Relaxed structures from a DFT study of cleavage through a sheet of Si on Fe sites in the (100) plane of Fe (Im-3m); 3.22 Si per nm² or 1 per 4 primitive cells of the plane, neutral cell, cut between atomic planes 1.39 Å apart

They can include metastable forms, forms that only their symmetry keeps from distorting, and reference structures, such as a clean host or a free molecule. Many lattices were held, and may come from another functional. Learned potentials proposed many of the starting structures, and made any amorphous part.

A slab (39 Fe and 1 Si atoms, net moment 88.2 μB), relaxed in PBEsol with the first 8 atoms held:
40
Lattice="5.5761 0 0 0 5.5761 0 0 0 25" pbc="T T F"
Fe 1.393 1.394 11.826
Fe 4.181 1.394 11.826
Fe 1.393 4.182 11.826
Fe 4.181 4.182 11.826
Fe 2.787 0 13.22
Fe 5.575 0 13.22
Fe 2.787 2.788 13.22
Fe 5.575 2.788 13.22
Fe 1.394 1.395 6.253
Fe 4.181 1.395 6.253
Fe 1.394 4.182 6.253
Fe 4.181 4.182 6.253
Fe 2.787 0 7.622
Fe 5.575 0 7.625
Fe 2.787 2.788 7.624
Fe 5.575 2.788 7.622
Fe 1.394 1.395 9.045
Fe 4.18 1.395 9.045
Fe 1.394 4.182 9.045
Fe 4.18 4.182 9.045
Fe 2.787 0 10.437
Fe 5.575 0 10.439
Fe 2.787 2.788 10.437
Fe 5.575 2.788 10.437
Fe 1.398 1.399 14.61
Fe 4.176 1.399 14.61
Fe 1.398 4.177 14.61
Fe 4.176 4.177 14.61
Fe 2.787 0 15.997
Fe 5.575 0 15.999
Fe 2.787 2.788 16.023
Fe 5.575 2.788 15.997
Fe 1.39 1.391 17.426
Fe 4.184 1.391 17.426
Fe 1.39 4.186 17.426
Fe 4.184 4.186 17.426
Fe 5.575 0 18.725
Si 2.787 2.788 18.73
Fe 2.787 0 18.786
Fe 5.575 2.788 18.786

A periodic cell of the crystal with a sheet of the guest (Fe39Si, net moment 80 μB), relaxed in PBEsol with its height free:
{"group": "P4/mmm", "cell": {"a": 5.576, "c": 13.924}, "sites": [["Fe", "1d", 0.5, 0.5, 0.5], ["Fe", "2e", 0, 0.5, 0.5], ["Fe", "2g", 0, 0, 0.1003], ["Fe", "2g", 0, 0, 0.3017], ["Fe", "2h", 0.5, 0.5, 0.1004], ["Fe", "2h", 0.5, 0.5, 0.3003], ["Fe", "4i", 0, 0.5, 0.1], ["Fe", "4i", 0, 0.5, 0.3001], ["Fe", "4j", 0.25, 0.25, 0], ["Fe", "8r", 0.2496, 0.2496, 0.1999], ["Fe", "8r", 0.251, 0.251, 0.3997], ["Si", "1b", 0, 0, 0.5]]}
